First-principles data

| Crystal | Case | Functional | Remark | Distance from Ru to its nearest neighbor [Å] |
|---|---|---|---|---|
| Ru atom inserted into amorphous As2Se3 | charge +4, mean over cells' lowest sites | DFT-r2SCAN | this method missed its lab check; a learned potential made the glass; the guest binds to a flaw of the glass in some cells | 2.38 |